Computed values

Calculations on Sr3CaAu6Ag2 (F222, no. 22) with r2SCAN yield a longest distance from Ca to its first shell of neighbours of 3.344 Å.
With r2SCAN, we obtain for LaAlRu2O6 (R3, no. 146) (fixed LaScRu2O6 cell) a density of states within about 0.2 eV of the Fermi level of 0.431 states/eV per atom, a spin polarisation near the Fermi level of -99.97 % and a largest spin moment on one atom of 1.060 μB.